Relaxed structures from a DFT study of interstitial Pt in HfZrO4 (P21)

They can include metastable forms and reference structures, such as a clean host or a free molecule. Learned potentials proposed many of the starting structures, and made any amorphous part.

A periodic cell (Hf16O64PtZr16, charge -1, net moment 1 μB), relaxed in HSE06 with forces of up to 0.11 eV/Å left:
97
Lattice="-0.0046 0 10.5321 10.0993 0 5.2652 -0.0023 10.1551 5.266" pbc="T T T"
O 2.054 0.434 2.133
Zr 1.211 2.481 2.413
Zr 3.884 0.017 2.825
O 2.892 3.208 3.288
O 0.203 1.323 3.858
O 5.245 1.298 3.861
O 0.178 6.41 3.896
O 0.198 3.874 4.048
O 2.903 0.733 4.608
O 2.888 5.802 4.633
Hf 3.867 2.55 5.125
Hf 1.177 0.048 5.433
Hf 6.259 0.046 5.435
Hf 1.167 5.116 5.45
O 2.151 3.272 5.93
O 7.272 3.297 5.984
O 2.169 8.28 5.959
O 4.872 1.301 6.458
O 4.853 6.377 6.511
O 9.745 1.274 6.55
O 4.865 3.837 6.702
O 2.146 0.736 7.211
O 7.189 0.699 7.207
O 2.166 5.75 7.229
O 7.194 5.799 7.241
Zr 1.141 2.578 7.704
Zr 6.25 2.56 7.732
Zr 1.239 7.673 7.732
Zr 6.221 7.625 7.756
Zr 8.916 0.034 8.067
Zr 3.877 5.04 8.099
Zr 8.926 5.114 8.111
O 2.913 3.143 8.493
O 7.999 3.251 8.567
O 2.942 8.355 8.607
O 7.936 8.356 8.609
O 5.215 1.2 9.051
O 0.144 1.325 9.099
O 0.088 6.459 9.1
O 5.178 6.341 9.155
O 5.387 3.743 9.259
O 0.206 3.895 9.302
O 0.201 8.939 9.328
O 5.273 8.91 9.313
O 2.64 6.088 9.731
O 2.949 0.337 9.773
O 7.911 0.752 9.829
O 7.913 5.83 9.836
Hf 3.75 2.22 10.195
Hf 8.95 2.583 10.339
Hf 3.89 7.685 10.368
Hf 8.95 7.66 10.383
Hf 6.218 0.017 10.691
Hf 6.217 5.048 10.711
Hf 0.91 5.284 10.658
Hf 1.18 0.09 10.775
O 1.848 2.154 11.006
Pt 3.293 4.501 11.017
O 7.296 3.277 11.237
O 7.266 8.404 11.238
O 2.215 8.444 11.267
O 4.836 1.315 11.731
O 9.907 1.322 11.735
O 4.901 6.45 11.771
O 9.929 6.39 11.756
O 9.905 3.861 11.933
O 4.904 8.916 11.896
O 9.927 8.911 11.949
O 5.156 3.973 12.195
O 7.216 0.716 12.442
O 7.264 5.878 12.437
O 2.042 5.896 12.545
Zr 6.233 7.646 12.991
Zr 1.173 7.683 13.03
Zr 6.29 2.543 13.054
Zr 3.852 10.076 13.231
Zr 8.919 0.028 13.332
Zr 8.895 5.144 13.303
Zr 3.863 5.122 13.455
O 2.961 8.198 13.809
O 7.944 3.318 13.894
O 7.928 8.366 13.88
O 5.284 6.367 14.433
O 5.277 8.877 14.564
O 0.192 8.96 14.603
O 5.204 3.829 14.7
O 7.895 0.807 15.065
O 7.927 5.83 15.127
Hf 8.966 2.58 15.634
Hf 3.889 7.655 15.639
Hf 8.872 7.717 15.618
Hf 6.228 5.105 16
O 7.197 8.368 16.521
O 9.777 6.466 17.072
O 10.005 3.871 17.166
O 4.861 8.919 17.204
O 9.905 8.958 17.188

A periodic cell (Hf16O64PtZr16, charge -2), relaxed in HSE06 with forces of up to 0.23 eV/Å left:
97
Lattice="-0.0046 0 10.5321 10.0993 0 5.2652 -0.0023 10.1551 5.266" pbc="T T T"
O 1.939 0.343 2.062
Zr 1.402 2.423 2.687
Zr 3.833 0.05 2.825
O 3.408 2.075 2.954
O 2.389 3.973 3.651
O 0.164 6.339 3.785
O 5.429 1.248 3.94
O 0.187 1.272 3.945
O 7.968 0.705 4.594
O 2.922 0.51 4.732
Hf 3.844 2.474 4.964
Hf 1.276 4.992 5.245
Hf 6.231 0.015 5.429
Hf 1.118 0.001 5.464
O 2.145 3.116 5.934
O 7.166 3.279 5.879
O 2.127 8.333 5.904
O 4.83 6.421 6.439
O 4.819 1.326 6.454
O 9.808 1.31 6.545
O 4.817 3.882 6.587
O 2.129 5.723 7.109
O 7.18 0.717 7.175
O 7.146 5.777 7.164
O 2.084 0.68 7.258
Zr 6.201 2.6 7.62
Zr 1.166 7.66 7.634
Zr 1.156 2.578 7.698
Zr 6.188 7.638 7.732
Zr 3.839 0.049 8.033
Zr 8.932 0.064 8.03
Zr 3.82 5.112 8.016
Zr 8.876 5.063 8.023
O 2.941 3.215 8.53
O 7.879 3.211 8.549
O 2.877 8.248 8.547
O 7.903 8.347 8.57
O 0.162 1.324 9.128
O 5.296 1.294 9.058
O 0.124 6.428 9.061
O 5.179 6.381 9.102
O 0.139 3.912 9.225
O 5.308 3.881 9.216
O 10.095 3.814 9.327
O 0.157 8.919 9.278
O 5.202 8.903 9.298
O 7.932 0.716 9.816
O 2.803 5.83 9.766
O 7.86 5.839 9.784
O 2.962 0.599 9.881
Hf 4.178 2.521 10.305
Hf 8.918 7.613 10.326
Hf 3.807 7.653 10.319
Hf 8.859 2.557 10.374
Hf 1.147 0.041 10.727
Hf 6.189 5.151 10.678
Hf 1.036 5.32 10.667
Pt 1.824 2.877 10.785
O 7.168 3.306 11.208
O 2.087 8.312 11.189
O 7.203 8.316 11.189
O 4.988 1.272 11.685
O 4.821 6.411 11.707
O 9.894 6.357 11.677
O 9.87 1.321 11.775
O 9.902 3.833 11.895
O 4.822 3.877 11.88
O 4.839 8.933 11.911
O 9.841 8.895 11.884
O 7.247 0.743 12.442
O 7.18 5.82 12.426
O 2.137 5.927 12.354
Zr 6.157 2.574 13.009
Zr 1.146 7.687 13.002
Zr 6.201 7.67 12.952
Zr 8.908 5.111 13.242
Zr 8.896 0.051 13.345
Zr 3.791 5.209 13.329
O 7.885 3.271 13.833
O 2.894 8.379 13.788
O 7.887 8.379 13.829
O 5.217 6.408 14.356
O 5.139 3.867 14.504
O 5.26 8.942 14.535
O 0.181 8.91 14.571
O 7.882 5.846 15.049
O 2.851 6.086 15.071
Hf 8.917 2.593 15.62
Hf 8.866 7.677 15.56
Hf 3.867 7.752 15.605
Hf 6.168 5.13 15.919
Hf 6.271 10.135 15.947
O 7.196 8.338 16.484
O 9.806 6.484 17.006
O 9.769 3.958 17.07
O 4.854 8.947 17.201
O 9.871 8.953 17.192

A periodic cell (Hf16O64PtZr16, charge -3, net moment 1 μB), relaxed in HSE06 with forces of up to 0.16 eV/Å left:
97
Lattice="-0.0046 0 10.5321 10.0993 0 5.2652 -0.0023 10.1551 5.266" pbc="T T T"
O 1.921 0.296 2.104
Zr 1.425 2.38 2.681
Zr 3.844 0.041 2.823
O 3.421 2.065 2.946
O 2.397 3.955 3.683
O 0.169 6.353 3.786
O 5.425 1.242 3.943
O 0.175 1.274 3.964
O 7.953 0.702 4.593
O 2.92 0.514 4.734
Hf 3.838 2.472 4.964
Hf 1.283 4.986 5.251
Hf 6.233 0.017 5.434
Hf 1.113 0.011 5.468
O 2.143 3.107 5.949
O 7.161 3.266 5.88
O 2.14 8.338 5.901
O 4.837 6.419 6.424
O 4.812 1.327 6.455
O 9.741 1.301 6.579
O 4.82 3.883 6.594
O 2.138 5.727 7.109
O 7.154 0.702 7.189
O 7.146 5.773 7.158
O 2.076 0.668 7.271
Zr 6.196 2.597 7.631
Zr 1.174 7.687 7.619
Zr 1.157 2.574 7.725
Zr 6.193 7.631 7.721
Zr 3.848 0.041 8.031
Zr 8.921 0.059 8.034
Zr 3.825 5.109 8.016
Zr 8.885 5.072 8.018
O 2.944 3.21 8.522
O 2.891 8.258 8.545
O 7.871 3.217 8.552
O 7.907 8.339 8.565
O 0.115 6.445 9.039
O 0.117 1.319 9.103
O 5.295 1.297 9.063
O 5.187 6.379 9.088
O 0.164 3.922 9.229
O 5.287 3.873 9.234
O 10.089 3.83 9.33
O 0.155 8.925 9.281
O 5.213 8.903 9.29
O 2.804 5.888 9.743
O 7.922 0.718 9.818
O 7.863 5.843 9.782
O 3.029 0.519 9.874
Hf 4.112 2.507 10.317
Hf 8.934 7.626 10.326
Hf 3.815 7.664 10.316
Hf 8.869 2.56 10.372
Hf 1.172 0.109 10.733
Hf 6.196 5.136 10.672
Hf 1.072 5.382 10.662
Pt 1.778 2.927 10.854
O 7.188 3.306 11.213
O 2.086 8.321 11.182
O 7.207 8.315 11.184
O 4.977 1.267 11.688
O 4.825 6.397 11.683
O 9.904 6.36 11.668
O 9.866 1.326 11.776
O 9.912 3.835 11.903
O 4.86 3.86 11.899
O 4.841 8.921 11.902
O 9.841 8.9 11.88
O 7.237 0.743 12.436
O 7.192 5.817 12.419
O 2.132 5.967 12.367
Zr 6.2 7.651 12.944
Zr 6.167 2.568 13.011
Zr 1.14 7.714 13.009
Zr 8.92 5.113 13.243
Zr 8.885 0.05 13.343
Zr 3.762 5.17 13.303
O 7.889 3.281 13.84
O 2.905 8.362 13.773
O 7.885 8.364 13.822
O 5.21 6.385 14.331
O 5.139 3.851 14.512
O 5.28 8.925 14.52
O 0.185 8.93 14.568
O 7.88 5.848 15.049
O 2.852 6.078 15.071
Hf 8.936 2.597 15.628
Hf 3.861 7.749 15.586
Hf 8.864 7.679 15.556
Hf 6.167 5.118 15.908
Hf 6.254 10.141 15.936
O 7.198 8.344 16.479
O 9.746 3.976 17.049
O 9.795 6.5 17.018
O 4.858 8.941 17.194
O 9.866 8.965 17.184

A periodic cell (Hf16O64PtZr16, charge -4), relaxed in HSE06 with forces of up to 0.14 eV/Å left:
97
Lattice="-0.0046 0 10.5321 10.0993 0 5.2652 -0.0023 10.1551 5.266" pbc="T T T"
O 1.913 0.274 2.111
Zr 1.428 2.359 2.649
Zr 3.856 0.038 2.81
O 3.418 2.053 2.941
O 2.379 3.941 3.712
O 0.17 6.367 3.785
O 5.418 1.234 3.944
O 0.172 1.279 3.978
O 7.94 0.695 4.591
O 2.926 0.508 4.733
Hf 3.823 2.469 4.961
Hf 1.284 4.981 5.266
Hf 6.236 0.016 5.439
Hf 1.109 0.023 5.471
O 7.164 3.256 5.887
O 2.147 8.328 5.893
O 2.143 3.098 5.97
O 4.842 6.414 6.409
O 4.806 1.329 6.452
O 9.703 1.286 6.599
O 4.824 3.881 6.598
O 2.148 5.733 7.112
O 7.139 0.693 7.2
O 7.143 5.77 7.153
O 2.076 0.662 7.289
Zr 6.196 2.596 7.639
Zr 1.183 7.708 7.609
Zr 6.195 7.624 7.709
Zr 1.165 2.569 7.768
Zr 3.861 0.04 8.031
Zr 8.917 0.055 8.041
Zr 3.832 5.102 8.019
Zr 8.888 5.079 8.016
O 2.962 3.216 8.503
O 2.9 8.283 8.537
O 7.866 3.219 8.556
O 7.907 8.333 8.559
O 0.101 6.46 9.016
O 0.079 1.301 9.09
O 5.301 1.292 9.064
O 5.191 6.376 9.073
O 0.186 3.935 9.245
O 5.281 3.87 9.245
O 0.151 8.932 9.287
O 5.222 8.904 9.283
O 10.068 3.858 9.351
O 2.792 5.955 9.714
O 7.919 0.715 9.822
O 7.861 5.848 9.778
O 3.066 0.477 9.88
Hf 4.077 2.496 10.334
Hf 8.938 7.63 10.327
Hf 3.821 7.682 10.309
Hf 8.883 2.56 10.377
Hf 1.188 0.152 10.73
Hf 6.203 5.12 10.669
Hf 1.105 5.447 10.666
Pt 1.789 3.004 10.872
O 7.217 3.305 11.222
O 2.084 8.334 11.181
O 7.206 8.312 11.182
O 4.828 6.388 11.649
O 4.978 1.262 11.695
O 9.913 6.36 11.66
O 9.867 1.329 11.783
O 4.916 3.844 11.921
O 9.924 3.832 11.928
O 4.839 8.912 11.899
O 9.837 8.894 11.88
O 7.232 0.743 12.43
O 7.205 5.818 12.413
O 2.123 6.022 12.378
Zr 6.189 7.626 12.944
Zr 6.185 2.562 13.02
Zr 1.128 7.744 13.018
Zr 3.711 5.095 13.249
Zr 8.929 5.114 13.245
Zr 8.87 0.045 13.339
O 2.905 8.369 13.768
O 7.879 8.357 13.817
O 7.899 3.289 13.85
O 5.205 6.358 14.305
O 5.133 3.829 14.523
O 5.285 8.909 14.512
O 0.179 8.943 14.571
O 7.875 5.848 15.049
O 2.842 6.06 15.063
Hf 8.964 2.598 15.644
Hf 3.854 7.725 15.564
Hf 8.86 7.677 15.551
Hf 6.161 5.103 15.892
Hf 6.239 10.146 15.927
O 7.2 8.35 16.474
O 9.779 6.514 17.029
O 9.737 3.972 17.059
O 4.861 8.93 17.182
O 9.859 8.975 17.178

A periodic cell (Hf16O64PtZr16, charge +4), relaxed in DD-RSH-CAM with forces of up to 0.20 eV/Å left:
97
Lattice="-0.0046 0 10.5321 10.0993 0 5.2652 -0.0023 10.1551 5.266" pbc="T T T"
Zr 1.122 2.501 2.5
Zr 3.853 0.001 2.659
O 2.718 3.158 3.5
O 0.123 1.233 3.784
O 5.101 1.273 3.759
O 0.197 6.32 3.827
O 0.108 3.782 4.113
O 2.717 0.605 4.315
O 4.917 3.762 4.695
O 2.704 5.989 4.718
Hf 3.618 2.199 5.229
Hf 1.079 5.073 5.517
O 2.249 8.475 6.037
O 7.37 3.274 6.11
O 2.25 3.433 6.076
O 4.987 1.216 6.409
O 9.953 1.248 6.431
O 4.862 6.326 6.448
O 2.397 0.951 6.852
O 7.351 0.686 7.027
O 7.319 5.931 7.182
O 5.21 3.864 7.25
O 2.133 5.824 7.273
Zr 1.182 2.523 7.701
Zr 1.179 7.585 7.72
Zr 6.216 7.61 7.719
Zr 6.429 2.351 7.782
Zr 3.84 5.027 8.057
Zr 8.927 5.095 8.087
O 2.851 8.346 8.58
O 7.881 8.416 8.634
O 2.789 3.23 8.66
O 7.73 3.503 8.821
O 0.137 1.23 9.037
O 5.094 1.309 9.035
O 5.132 6.361 9.01
O 0.128 6.317 9.119
O 5.234 8.928 9.232
O 0.132 8.838 9.313
O 0.087 3.762 9.352
O 2.691 0.598 9.526
O 7.756 0.919 9.599
O 7.938 5.932 9.772
O 2.72 5.866 9.921
O 4.809 3.956 9.962
Hf 3.623 2.147 10.321
Hf 8.926 7.64 10.344
Hf 3.911 7.74 10.262
Hf 8.904 2.51 10.383
Hf 0.918 5.065 10.646
Hf 6.279 10.102 10.619
Hf 6.479 5.031 10.692
Hf 1.131 10.049 10.66
O 2.287 3.476 11.23
Pt 3.689 4.874 11.301
O 2.253 8.396 11.281
O 7.272 8.37 11.253
O 7.284 3.305 11.353
O 4.966 6.354 11.498
O 4.95 1.294 11.645
O 9.955 1.221 11.666
O 9.882 6.359 11.746
O 4.899 8.83 11.867
O 9.941 8.876 11.916
O 9.896 3.778 12.004
O 2.38 1.027 12.084
O 7.316 0.781 12.311
O 7.256 5.859 12.422
O 4.966 3.953 12.52
O 2.356 5.704 12.519
Zr 6.301 2.405 13.04
Zr 1.232 7.596 13.031
Zr 6.232 7.587 13.008
Zr 3.886 10.088 13.186
Zr 8.923 10.077 13.286
Zr 8.849 5.062 13.361
O 2.897 8.327 13.851
O 7.87 8.359 13.9
O 7.767 3.369 13.993
Zr 3.799 4.898 13.989
O 5.218 6.33 14.412
O 0.192 8.85 14.549
O 5.24 8.918 14.521
O 7.812 0.827 14.919
O 7.883 5.818 15.116
Hf 8.875 2.462 15.603
Hf 8.862 7.577 15.644
Hf 3.902 7.669 15.648
Hf 1.113 10.09 15.921
Hf 6.256 10.146 15.893
Hf 6.277 4.997 16.153
O 7.283 8.454 16.519
O 9.949 6.353 17.03
O 4.893 8.898 17.149
O 9.979 8.848 17.223
O 9.961 3.797 17.259
Zr 8.917 10.102 18.524

A periodic cell (Hf16O64PtZr16, charge +3, net moment 1 μB), relaxed in DD-RSH-CAM with forces of up to 0.21 eV/Å left:
97
Lattice="-0.0046 0 10.5321 10.0993 0 5.2652 -0.0023 10.1551 5.266" pbc="T T T"
O 2.246 0.87 1.797
Zr 1.159 2.526 2.507
Zr 3.854 0.036 2.737
O 2.81 3.225 3.439
O 0.169 1.27 3.815
O 5.185 1.272 3.801
O 0.191 6.343 3.838
O 0.147 3.807 4.088
O 2.832 0.697 4.497
O 2.787 5.89 4.689
Hf 3.813 2.413 5.197
Hf 1.105 5.069 5.49
O 2.207 3.337 6.019
O 7.3 3.299 6.049
O 2.203 8.41 6.008
O 4.913 1.199 6.431
O 4.872 6.332 6.428
O 9.93 1.281 6.462
O 4.934 3.764 6.839
O 2.23 0.782 7.098
O 7.283 0.76 7.128
O 2.155 5.834 7.236
O 7.245 5.842 7.203
Zr 1.169 2.516 7.715
Zr 6.294 2.486 7.746
Zr 1.169 7.625 7.724
Zr 6.222 7.615 7.729
Zr 3.85 5.046 7.979
Zr 8.922 5.091 8.074
O 2.832 3.25 8.59
O 2.837 8.407 8.596
O 7.902 8.38 8.622
O 7.839 3.375 8.706
O 5.172 1.217 9.012
O 5.1 6.366 8.995
O 0.154 1.257 9.089
O 0.125 6.351 9.114
O 0.11 3.794 9.342
O 0.152 8.884 9.318
O 5.248 8.924 9.278
O 5.148 3.786 9.518
O 2.792 0.618 9.692
O 7.866 0.798 9.753
O 2.675 5.906 9.835
O 7.932 5.892 9.784
Hf 3.799 2.262 10.197
Hf 3.889 7.746 10.268
Hf 8.929 2.513 10.37
Hf 8.933 7.643 10.351
Hf 6.435 5.003 10.678
Hf 0.924 5.098 10.661
Hf 1.173 10.117 10.685
Hf 6.266 10.127 10.671
O 2.291 3.393 11.158
Pt 3.677 4.853 11.16
O 7.305 3.293 11.316
O 2.232 8.384 11.278
O 7.281 8.39 11.263
O 4.929 6.35 11.493
O 4.907 1.315 11.666
O 9.932 1.255 11.702
O 9.898 6.367 11.742
O 4.901 8.82 11.906
O 9.928 8.901 11.936
O 9.915 3.804 11.982
O 5.005 3.947 12.295
O 7.252 0.751 12.409
O 7.25 5.855 12.425
O 2.17 5.714 12.509
Zr 1.178 7.633 13.016
Zr 6.266 7.604 13.01
Zr 6.269 2.474 13.053
Zr 3.849 10.051 13.222
Zr 8.878 5.076 13.333
Zr 8.916 10.151 13.309
Zr 3.814 4.997 13.766
O 7.84 3.331 13.943
O 2.879 8.282 13.866
O 7.881 8.385 13.892
O 5.234 6.341 14.393
O 0.184 8.882 14.571
O 5.227 8.883 14.57
O 5.121 3.777 14.855
O 7.87 0.783 15.02
O 7.894 5.846 15.088
Hf 8.886 2.495 15.626
Hf 8.886 7.638 15.625
Hf 3.884 7.669 15.665
Hf 6.244 10.137 15.936
Hf 6.275 5.061 16.028
Hf 1.131 10.13 15.961
O 7.245 8.396 16.519
O 9.878 6.374 17.023
O 9.953 3.808 17.237
O 4.868 8.905 17.198
O 9.942 8.882 17.212
Zr 8.912 10.137 18.56

A periodic cell (Hf16O64PtZr16, charge +2), relaxed in DD-RSH-CAM with forces of up to 0.21 eV/Å left:
97
Lattice="-0.0046 0 10.5321 10.0993 0 5.2652 -0.0023 10.1551 5.266" pbc="T T T"
O 2.226 0.84 1.841
Zr 1.165 2.532 2.498
Zr 3.855 0.036 2.751
O 2.816 3.233 3.427
O 0.18 1.274 3.816
O 5.191 1.271 3.8
O 0.133 6.363 3.888
O 0.171 3.816 4.093
O 2.842 0.704 4.52
O 2.787 5.888 4.696
Hf 3.835 2.445 5.183
Hf 1.104 5.073 5.493
O 2.201 3.33 6.015
O 7.286 3.306 6.021
O 2.206 8.414 6.019
O 4.915 1.213 6.431
O 4.873 6.339 6.425
O 9.94 1.285 6.456
O 4.895 3.774 6.752
O 7.283 0.747 7.138
O 2.228 0.785 7.123
O 2.163 5.837 7.24
O 7.221 5.811 7.206
Zr 1.175 2.526 7.724
Zr 6.282 2.517 7.731
Zr 1.168 7.626 7.741
Zr 6.226 7.603 7.736
Zr 8.915 0.002 8.047
Zr 3.864 5.04 7.974
Zr 8.915 5.082 8.08
O 2.865 3.269 8.578
O 7.936 3.302 8.643
O 2.837 8.408 8.608
O 7.897 8.374 8.627
O 5.193 1.173 9.007
O 5.103 6.344 9.001
O 0.155 1.271 9.09
O 0.119 6.362 9.134
O 5.345 3.674 9.309
O 0.157 8.891 9.328
O 5.243 8.91 9.298
O 0.13 3.814 9.358
O 2.809 0.673 9.721
O 7.89 0.767 9.782
O 2.673 5.921 9.847
O 7.892 5.874 9.781
Hf 3.881 2.326 10.158
Hf 3.879 7.734 10.287
Hf 8.941 2.511 10.36
Hf 8.924 7.634 10.364
Hf 6.379 4.97 10.646
Hf 0.951 5.121 10.713
Hf 1.179 10.124 10.701
Hf 6.268 10.131 10.683
Pt 3.693 4.848 11.138
O 2.316 3.385 11.156
O 7.302 3.271 11.285
O 2.235 8.397 11.291
O 7.267 8.384 11.264
O 4.93 6.349 11.496
O 4.906 1.319 11.66
O 9.943 1.263 11.713
O 9.895 6.364 11.765
O 4.899 8.823 11.925
O 9.917 3.808 11.988
O 9.931 8.901 11.955
O 5.014 3.939 12.253
O 7.248 0.742 12.421
O 7.251 5.838 12.412
O 2.018 5.787 12.615
Zr 6.264 2.486 13.048
Zr 1.17 7.602 13.038
Zr 6.266 7.582 13.002
Zr 3.845 10.048 13.242
Zr 8.88 5.084 13.339
Zr 3.751 5.022 13.702
O 7.858 3.325 13.927
O 2.86 8.311 13.896
O 7.88 8.381 13.887
O 5.197 6.333 14.369
O 0.161 8.896 14.6
O 5.226 8.863 14.589
O 5.132 3.785 14.789
O 7.873 0.786 15.032
O 7.867 5.863 15.068
Hf 8.894 2.507 15.625
Hf 8.881 7.649 15.627
Hf 3.879 7.663 15.667
Hf 6.245 10.132 15.941
Hf 6.251 5.063 15.996
Hf 1.148 10.139 15.965
O 7.233 8.38 16.526
O 9.815 6.373 17.021
O 9.953 3.807 17.23
O 4.869 8.904 17.215
O 9.932 8.885 17.217
Zr 8.912 10.138 18.572

A periodic cell (Hf16O64PtZr16, charge +1, net moment 1 μB), relaxed in DD-RSH-CAM with forces of up to 0.11 eV/Å left:
97
Lattice="-0.0046 0 10.5321 10.0993 0 5.2652 -0.0023 10.1551 5.266" pbc="T T T"
O 2.196 0.761 1.893
Zr 1.177 2.539 2.469
Zr 3.858 0.028 2.772
O 2.843 3.263 3.389
O 0.179 1.266 3.826
O 5.203 1.276 3.81
O 0.14 6.362 3.876
O 0.181 3.818 4.075
O 2.851 0.727 4.54
O 2.822 5.864 4.652
Hf 3.848 2.485 5.152
Hf 6.26 0 5.429
Hf 1.134 5.073 5.468
O 2.192 3.307 5.993
O 7.263 3.296 6.003
O 2.202 8.382 6.011
O 4.905 1.256 6.436
O 9.917 1.274 6.464
O 4.87 6.352 6.461
O 4.882 3.801 6.728
O 2.204 0.77 7.148
O 7.27 0.743 7.156
O 2.182 5.818 7.205
O 7.218 5.813 7.211
Zr 1.166 2.529 7.72
Zr 6.268 2.527 7.729
Zr 6.228 7.61 7.748
Zr 1.192 7.61 7.754
Zr 3.874 5.044 8.008
Zr 8.918 0 8.057
Zr 8.906 5.081 8.085
O 2.867 3.259 8.568
O 7.953 3.28 8.621
O 2.856 8.41 8.617
O 7.905 8.366 8.626
O 5.187 1.181 9.022
O 0.157 1.272 9.097
O 5.133 6.341 9.061
O 0.1 6.356 9.117
O 5.368 3.677 9.288
O 0.133 3.814 9.337
O 0.172 8.881 9.342
O 5.246 8.905 9.316
O 2.814 0.652 9.749
O 7.887 0.764 9.794
O 7.888 5.862 9.8
O 2.625 5.988 9.764
Hf 3.862 2.335 10.183
Hf 8.94 2.521 10.349
Hf 3.891 7.71 10.324
Hf 8.923 7.625 10.377
Hf 6.323 5.011 10.682
Hf 0.954 5.105 10.701
Hf 1.178 10.137 10.699
Pt 3.622 4.799 11.039
O 2.147 3.167 11.177
O 7.307 3.291 11.274
O 2.239 8.404 11.293
O 7.274 8.403 11.266
O 4.965 6.439 11.645
O 4.894 1.308 11.672
O 9.933 1.269 11.718
O 9.918 6.358 11.75
O 4.9 8.889 11.931
O 9.925 3.813 11.971
O 9.942 8.889 11.974
O 5.032 3.916 12.183
O 7.245 0.735 12.426
O 7.265 5.854 12.425
O 2.037 5.793 12.583
Zr 6.269 2.497 13.036
Zr 1.173 7.606 13.029
Zr 6.244 7.61 12.999
Zr 8.883 5.081 13.324
Zr 3.837 10.072 13.258
Zr 3.811 5.057 13.604
O 7.876 3.31 13.913
O 2.869 8.303 13.888
O 7.895 8.38 13.895
O 5.227 6.345 14.404
O 0.16 8.895 14.613
O 5.223 8.866 14.595
O 5.165 3.802 14.735
O 7.88 0.782 15.042
O 7.877 5.843 15.084
Hf 8.898 2.515 15.63
Hf 8.879 7.642 15.622
Hf 3.877 7.649 15.666
Hf 6.238 10.133 15.948
Hf 6.24 5.074 15.997
Hf 1.147 10.138 15.986
O 7.23 8.373 16.531
O 9.833 6.375 17.012
O 9.907 3.821 17.221
O 4.873 8.903 17.224
O 9.932 8.89 17.223
Zr 8.915 10.142 18.581

A periodic cell (Hf16O64PtZr16), relaxed in DD-RSH-CAM with forces of up to 0.19 eV/Å left:
97
Lattice="-0.0046 0 10.5321 10.0993 0 5.2652 -0.0023 10.1551 5.266" pbc="T T T"
O 2.065 0.459 2.051
Zr 1.199 2.509 2.519
O 2.849 3.312 3.392
O 5.221 1.275 3.813
O 0.177 1.301 3.858
O 0.141 6.389 3.874
O 0.176 3.854 4.081
O 2.862 0.776 4.55
O 2.86 5.837 4.595
Hf 3.873 2.543 5.116
Hf 1.182 0.032 5.429
Hf 6.264 0.017 5.415
Hf 1.176 5.102 5.449
O 2.192 3.312 5.976
O 7.287 3.32 5.984
O 2.17 8.307 5.954
O 4.91 1.278 6.419
O 9.912 1.308 6.485
O 4.856 6.345 6.489
O 4.887 3.818 6.714
O 7.278 0.759 7.139
O 2.183 0.766 7.17
O 2.175 5.8 7.238
O 7.185 5.788 7.233
Zr 6.28 2.546 7.7
Zr 1.175 2.565 7.708
Zr 1.213 7.683 7.716
Zr 6.213 7.589 7.776
Zr 8.933 0.039 8.045
Zr 3.857 5.028 8.069
Zr 8.896 5.101 8.108
Zr 3.862 10.139 8.064
O 2.907 3.158 8.524
O 7.977 3.256 8.586
O 2.889 8.356 8.629
O 7.902 8.382 8.62
O 5.277 1.149 8.984
O 0.199 1.319 9.128
O 5.151 6.308 9.138
O 0.068 6.467 9.059
O 5.34 3.714 9.295
O 0.161 3.887 9.327
O 0.176 8.936 9.323
O 5.238 8.893 9.331
O 2.906 0.518 9.76
O 7.92 0.746 9.814
O 7.871 5.838 9.82
O 2.694 6.045 9.819
Hf 3.963 2.232 10.166
Hf 8.934 2.558 10.363
Hf 8.913 7.629 10.371
Hf 3.872 7.673 10.383
Hf 0.794 5.329 10.634
Hf 1.184 0.011 10.74
Hf 6.203 5.038 10.722
Pt 3.013 4.389 11.015
O 7.308 3.306 11.255
O 7.257 8.399 11.253
O 2.223 8.463 11.283
O 2.39 2.526 11.417
O 4.941 1.24 11.684
O 9.94 1.321 11.736
O 4.879 6.401 11.747
O 9.93 6.379 11.733
O 4.91 8.895 11.931
O 9.909 8.908 11.942
O 9.931 3.848 11.956
O 5.088 3.878 12.129
O 7.276 0.729 12.424
O 7.248 5.874 12.43
O 2.04 5.945 12.527
Zr 6.285 2.517 13.036
Zr 6.221 7.626 12.998
Zr 1.155 7.673 13.032
Zr 3.835 10.068 13.237
Zr 8.931 0.027 13.337
Zr 8.876 5.111 13.276
Zr 3.841 5.099 13.409
O 7.925 3.316 13.889
O 2.893 8.292 13.856
O 7.878 8.423 13.892
O 5.246 6.351 14.398
O 0.162 8.933 14.617
O 5.231 8.854 14.594
O 5.206 3.82 14.677
O 7.901 0.814 15.051
O 7.91 5.849 15.096
Hf 8.942 2.563 15.627
Hf 3.881 7.617 15.64
Hf 8.853 7.724 15.601
Hf 6.228 5.094 15.981
Hf 6.267 10.101 15.954
O 7.203 8.342 16.543
O 9.73 6.489 17.07
O 10.013 3.874 17.191
O 4.866 8.87 17.234
O 9.911 8.962 17.2
